| Formula | Space group | Case | Functional | As self-force constant along the softest principal axis [eV/Å²] | Middle eigenvalue of the on-site force-constant matrix of As [eV/Å²] | on-site force constant of As along the stiffest direction [eV/Å²] |
|---|---|---|---|---|---|---|
| MgO | Fm-3m | interstitial As, charge -1 | PBEsol | 20.8 | 20.8 | 34.5 |